Simulation summary

Task: estimate the B3LYP-D4/C-PCM with no outer waters result for aqueous [SnCl3(OH)]²⁻ (seesaw, singlet).
Answer: shortest bond length from Sn to Cl 2.620 Å, longest bond length from Sn to Cl 2.971 Å and bond length from Sn to hydroxide 2.112 Å

Q: What does RPBE + dilute-defect thermodynamics give for Al_i in cubic ScAl3 in Pm-3m, No. 221 (lowest-energy non-dumbbell interstitial found, in an open site) (remark: not checked against measurements)?
A: The effective (Arrhenius) formation energy at 300 °C (stoichiometric crystal) is 2.83 eV, the effective (Arrhenius) formation energy at 300 °C (0.2 at.% excess Al) is 2.46 eV and the effective (Arrhenius) formation energy at 300 °C (0.2 at.% excess Sc) is 3.21 eV.

Task: estimate the ωB97M-V//ωB97X-D3(BJ) result for the gas-phase dissociation SeMe(NCO)⁻ → SeMe⁻ + NCO (remark: not checked against measurements).
Answer: dissociation energy at 0 K 2.21 eV

Task: estimate the transition-state theory on ωB97M-V//r²SCAN+rVV10 result for the reaction O-H* + Ti(OiPr)4 → O-Ti(OiPr)3* + iPrOH (first ligand exchange) on hydroxylated monoclinic HfO2(-111), with 2.3 terminal OH and 2.3 bridging OH per nm² (1.31 nm² cell) (remark: r2SCAN+rVV10 missed its lab check on barriers).
Answer: log10 of the rate constant of crossing the barrier in s⁻¹ (from the adsorbed state, 100 °C) 3.1, log10 of the rate constant of crossing the barrier in s⁻¹ (from the adsorbed state, 200 °C) 5.2, log10 of the rate constant of crossing the barrier in s⁻¹ (from the adsorbed state, 300 °C) 6.5 and log10 of the rate constant of crossing the barrier in s⁻¹ (from the adsorbed state, 400 °C) 7.5

Q: What does HSE06 give for wurtzite BeO doped with 50% Zn on the cation sites (zero stress, one Be24Zn24O48 special quasirandom structure (SQS), single-domain) (remark: not checked against measurements)?
A: The elastic constant C11 is 275 GPa, the elastic constant C12 is 124 GPa, the elastic constant C13 is 110 GPa, the elastic constant C33 is 291 GPa and the elastic constant C44 is 72 GPa.

Task: estimate the PBEsol result for (Ca, V)-codoped w-AlN with Ca on 16.7% and V on 8.33% of cation sites (zero stress, one Al36Ca8V4N48 special quasirandom structure (SQS), single-domain) (remark: not checked against measurements).
Answer: piezoelectric constant e33 1.60 C/m², piezoelectric constant e31 -0.48 C/m², piezoelectric constant e15 -0.39 C/m² and piezoelectric constant e31,f of a clamped film -1.22 C/m²

Q: What does LAK with a full core hole on r²SCAN geometries give for an O atom (of a hydroxyl; neighbours In at 2.15 Å (which has 6 O), In at 2.19 Å (6 O), In at 2.37 Å (5 O); H at 0.971 Å; 0.97 Å from the defect) at interstitial H (charge +1; as a hydroxyl; nearest metals In at 2.6 Å, In at 2.6 Å, In at 2.7 Å, In at 2.8 Å and Zn at 3.5 Å) in amorphous oxide with a metal composition of In:Ga:Zn = 5:1:6 (smeared by 1 eV, energy axis anchored to the peak position measured for ZnO) (remark: such values missed their lab check; a learned potential made the glass; includes a lasting rearrangement of the glass)?
A: The onset of the O K-edge absorption (where the cross-section reaches 0.25 Mb) is 533.16 eV, the centroid of the O K-edge absorption (over 528 to 548 eV) is 539.25 eV, the peak energy of the O K-edge absorption (1st of 3 peaks) is 535.5 eV, the peak energy of the O K-edge absorption (2nd of 3 peaks) is 539.8 eV and the peak energy of the O K-edge absorption (3rd of 3 peaks) is 543.4 eV.

Task: estimate the r2SCAN result for Cu_Zn in zinc-blende ZnS in F-43m, No. 216 (most stable configuration of each charge state) (remark: not checked against measurements).
Answer: transition level above valence band (0/-1) 0.72 eV, pressure coefficient of the transition level's height above the valence band (0/-1) -10 meV/GPa and pressure coefficient of the transition level's depth below the conduction band (0/-1) 68 meV/GPa
As measured, ZnS (zinc blende, F-43m) has a defect level above the valence band of 1.2 eV (for Cu, acceptor).

Task: estimate the transition-state theory on HSE06-D3(BJ)//r²SCAN+rVV10 result for Mo(CO)6 adsorbed on a full inhibitor layer of butyl(dimethylamino)dimethylsilane (bound by SiMe2(nBu)(NMe2) + H* → SiC6H15* + C2H7N; 2.1 per nm²), less one molecule per cell, on amorphous SiO2 surface bearing 4.1 OH groups per nm² (lateral cell area 1.45 nm², under 10 Pa of gas) (remark: not checked against measurements; one patch of a glass that a learned potential made; the slab has a lower form; with estimated vibrations).
Answer: log10 of the equilibrium fractional coverage by the intact molecule, ignoring reactions (250 °C) -7.2

Q: What does vdW-DF2 give for SF6 on unpassivated, bare Ir(111) (undissociated, 0.98 molecules/nm²) (remark: the same calculation in r2SCAN+rVV10 missed its lab check; at best metastable, as a reacted form is lower in r2SCAN+rVV10)?
A: The adsorption energy (negative if bound) is -0.25 eV.

Task: estimate the LAK on r²SCAN geometries result for an In atom (neighbours O at 2.15, 2.18, 2.19, 2.23, 2.23 and 2.32 Å; nearest metal Zn at 3.15 Å; 3.06 Å from the defect) at interstitial H (charge 0; as H on metal; nearest metals Zn at 2.0 Å, In at 2.2 Å, Zn at 2.6 Å, In at 2.8 Å and In at 3.1 Å) in amorphous oxide with a metal composition of In:Ga:Zn = 4:1:1 (remark: a learned potential made the glass; the structure isn't a minimum in HSE06; the isotropic part lacks core polarization; this form is never the stable one in HSE06).
Answer: isotropic ¹¹⁵In hyperfine coupling -28.3 MHz, principal ¹¹⁵In hyperfine value (smallest in size) -27.1 MHz, principal ¹¹⁵In hyperfine value (middle in size) -28.5 MHz and principal ¹¹⁵In hyperfine value (largest in size) -29.2 MHz

Task: estimate the ωB97X-D3(BJ) result for the activated complex of the insertion Al(CH3)2Cl(g) + SiH2(g) → Al(SiH2Cl)(CH3)2(g) (singlet channel, step 2 out of 2).
Answer: magnitude of the imaginary frequency 45 cm-1 and total Hirshfeld charge on the first reactant's atoms -0.01 e

Q: What does DD-r²SCAN give for Ag on Hf's site in HfZrO4 in Pc (an ordered alloy, in its lowest form at each charge) (remark: not checked against measurements)?
A: The relaxation volume (charge -2, Fermi level at the valence band top) is 6.2 Å³ and the relaxation volume (charge -2, Fermi level at the conduction band bottom) is 1.9 Å³.

Task: estimate the r²SCAN+rVV10 result for one tin atom on an unsupported, defect-free monolayer of 1H-MoS2 (remark: this method missed its lab check).
Answer: binding energy (at its deepest site, against the free atom, positive if bound) 1.19 eV, energy relative to the free atom (at the transition state for passing through) 5.03 eV, energy relative to bulk Sn (at its deepest site) 2.20 eV and energy relative to bulk Sn (at the transition state for passing through) 8.42 eV

Q: What does r2SCAN give for an excess hydrogen atom in a-Ta36Si14N50 (zero-point energy omitted, average of the model structures) (remark: not checked against measurements; a cell of the glass isn't fully settled; a learned potential made the glass)?
A: The solution energy at the most stable site (per atom, from H2 gas) is -0.55 eV.

Q: What does HSE06 on r²SCAN+rVV10 geometries give for monoclinic (P21/c) HfO2 with Te on 3.12% of the cation sites (stress-free, one quasi-random Hf31TeO64 cell) (remark: not checked against measurements)?
A: The highest filled level relative to the polar Pca21 phase's (aligned at the anions) is -0.06 eV and the lowest empty level relative to the polar Pca21 phase's (aligned at the anions) is -0.25 eV.

Task: estimate the r²SCAN+rVV10 result for the etch step (*Ge)2(*GeH)GeH + NH3(g) → (*Ge)2GeH(NH2) + *GeH2 (NH3 breaking the Ge-Ge dimer bond) on Ge(100)(2×1) with two H atoms per dimer (one on each Ge) (A_cell = 1.28 nm²).
Answer: length of the new Ge-N bond in the product 1.86 Å and length of the new Ge-H bond in the product 1.53 Å

Q: What does r2SCAN give for wurtzite GaN doped with 25% Er on the cation sites (zero external stress, random alloy modelled by one Ga36Er12N48 SQS) (remark: not checked against measurements)?
A: The lattice constant a is 3.338 Å and the lattice constant c is 5.276 Å.

Task: estimate the CCSD(T)//PBE0-D3(BJ) result for the gas-phase reaction ZnF2 + NH3 → ZnF(NH2) + HF (remark: not checked against measurements).
Answer: reaction enthalpy at 298 K 30.9 kJ/mol

Q: What does PBEsol give for substitutional N (N_Si) in the off-centre configuration in orthorhombic PtSi in Pnma, No. 62 (remark: not checked against measurements; the crystal distorts easily, so it may depend on the cell; a host atom left its site as it relaxed; may depend on the cell's size)?
A: The formation energy relative to that of N's most stable site (extreme Pt-rich limit, where a native defect costs no energy) is 1.78 eV, the formation energy relative to that of N's most stable site (extreme Si-rich limit, where a native defect costs no energy) is 3.71 eV and the formation energy relative to that of N's most stable site (chemical potentials midway between their two extremes) is 2.74 eV.

Q: What does r2SCAN give for the Si dangling bond with one back bond each to Ge, O and Si near the SiO2/Si0.5Ge0.5(001) interface (Si0.5Ge0.5 strained to Si) (0.7 Å into the Si0.5Ge0.5 from interface 2, total charge 0, reaction: Si-H → bare Si + H in a nearby bond) (remark: one path at one site in one model; the same calculation in HSE06 missed its lab check)?
A: The forward barrier is 2.87 eV, the reverse barrier is 0.76 eV and the reaction energy (final less initial state) is 2.11 eV.

Task: estimate the HISS result for W_Zr in baddeleyite (ZrO2) (net spin moment: 0 μB for charge +2, 1 μB for charge +1) (remark: such values missed their lab check).
Answer: emission width at 0 K (electron capture at charge +2) 0.61 eV

Task: estimate the r2SCAN result for an O atom (bonded to 3 In; to 3 In and 1 Zn without the defect; 2.91 Å from the defect) at interstitial H (charge +1; as a hydroxyl; nearest metals In at 2.6 Å, In at 2.6 Å, In at 2.7 Å, In at 2.8 Å and In at 2.8 Å) in amorphous indium-zinc oxide (1:1 In:Zn) (remark: such values missed their lab check; a learned potential made the glass; includes a lasting rearrangement of the glass).
Answer: quadrupole coupling C_Q of ¹⁷O 5.08 MHz and field-gradient asymmetry η 0.47

Task: estimate the r2SCAN result for an In atom (bonded to 6 O at 2.09 to 2.27 Å) in amorphous oxide with a metal composition of In:Ga:Zn = 10:1:1 (pristine, quenched model 3) (remark: such values missed their lab check, which had only other elements; a learned potential made the glass).
Answer: quadrupole coupling C_Q of ¹¹⁵In 232 MHz and field-gradient asymmetry η 0.27

Q: What does CCSD(T)//ωB97X-D3(BJ) give for dissociative ionisation of gas-phase N2H4 by electron impact, giving NH2⁺, neutral NH2 and 2 outgoing electrons (parent molecule: hydrazine)?
A: The thermochemical threshold energy at 0 K is 13.81 eV.

Task: estimate the PBEsol result for wurtzite AlN with Y on 25% of the cation sites, with the dopants filling whole columns along c (stress-free, Al36Y12N48 cell, single domain) (remark: the same calculation in r2SCAN+rVV10 missed its lab check).
Answer: piezoelectric constant d33 11.4 pm/V, piezoelectric constant d31 -4.8 pm/V, piezoelectric constant d15 -5.2 pm/V and piezoelectric constant d33,f of a clamped film (along c) 7.47 pm/V

Task: estimate the PBEsol ΔSCF on r²SCAN+rVV10 geometries result for a surface Si atom (bonded to 3 Co and Si, and to N of the adsorbate; 0.1 Å above the adsorbate-free surface's top heavy atom; one of 2 alike) beside intact adsorbed ZrCp(NMe2)3 on clean CoSi2(111) surface with Si–Co–Si trilayer termination (adsorbed at an areal density of 0.91/nm²) (remark: its lab check passed, but had no case like this).
Answer: core-level Si 2p3/2 binding energy (from the Fermi level, calibrated to one measured line) 99.55 eV and core-level Si 2p3/2 binding-energy shift (relative to the substrate's own line) -0.03 eV

Q: What does LAK ΔSCF on r²SCAN geometries give for an O atom (bonded to 1 Ti at 1.96 Å and 2 Hf at 2.02 to 2.04 Å; 0.1 Å from the defect's centre; 1.9 Å into the monoclinic HfO2(010) from the electrode's outer plane) at an O vacancy (2.0 Å into the monoclinic HfO2(010) from the electrode's outer plane) in a stack of monoclinic HfO2(010) between TiN(001) electrodes with 3.7 more O per nm² (remark: atoms' shifts narrowly missed their lab check; one small model of the interface; includes a wider rearrangement of the stack; atoms move off their sites; the defect has rebonded away from its first site; the shift's zero is unsure by a few tenths of an eV)?
A: The core-level O 1s binding-energy shift (relative to the mean line 3 to 5.5 Å from the metal in the monoclinic HfO2(010) without the defect) is -0.23 eV.

Task: estimate the DD-RSH-CAM result for Hf_Ge in orthorhombic GeSe.
Answer: distance from the Hf atom to its nearest neighbour, Se (charge +2) 2.73 Å, displacement of the Hf atom from the lattice site (charge +2) 0.68 Å, distance from the Hf atom to its nearest neighbour, Se (charge +1) 2.67 Å, displacement of the Hf atom from the lattice site (charge +1) 0.49 Å, distance from the Hf atom to its nearest neighbour, Se (charge 0) 2.66 Å and displacement of the Hf atom from the lattice site (charge 0) 0.48 Å

Task: estimate the ωB97M-V/SMD//B3LYP-D4 result for Ge-H oxidation of GeF3-H by HO2⁻(aq) (with 3 extra water molecules treated explicitly, 1 mol L⁻¹ etchant, oxidation via a multistep mechanism) (remark: this method missed its lab check; probably too high, as this functional overestimates saddles with a long O-O bond).
Answer: Gibbs energy of the fifth transition state relative to the separated reactants (H-O forms, Ge-H breaks and O-O breaks, 25 °C) 34.9 kJ/mol

Q: What does r²SCAN ΔSCF on r²SCAN+rVV10 geometries give for a Ti atom (in Cl3Ti; bonded to 3 Cl, and to 2 O of the surface) of the adsorbed product of the step O-H* + TiCl4 → O-TiCl3* + HCl on hydroxylated (001) surface of anatase TiO2 with 4.7 terminal OH groups per nm² (adsorbed at an areal density of 0.78/nm²) (remark: its lab check passed, but had no case like this; the real surface's full reconstruction is left out; the product may have lower forms; less sure for a transition metal in a compound)?
A: The initial-state part of the Ti 2p3/2 shift (relative to the substrate's own line) is -0.40 eV.

Q: What does HSE06 on r²SCAN geometries give for a Zn atom (neighbours O at 1.87, 1.93, 2.01 and 2.03 Å; nearest metal Zn at 2.97 Å; 4.43 Å from the defect) at an O vacancy (charge +1; the missing O was bonded to 1 In, 1 Ga and 1 Zn; nearest metals Ga at 1.7 Å, In at 2.3 Å, Zn at 2.4 Å, In at 2.9 Å and Zn at 3.2 Å) in amorphous oxide with a metal composition of In:Ga:Zn = 4:2:3 (remark: a learned potential made the glass; it may ionize in a larger cell; this form is never the stable one in HSE06)?
A: The net s spin on the atom (in its PAW sphere) is 0.003 electrons, the net p spin on the atom (in its PAW sphere) is 0.002 electrons and the net d spin on the atom (in its PAW sphere) is 0.001 electrons.